Simulation summary

Fe5Al4Si (P4/mmm), -1.5% biaxial strain in the (110) plane | PET-OMat-S (machine-learned potential) | strain energy 6.149 meV/atom | average in-plane stress (σxx + σyy)/2 (tensile > 0) -5.918 GPa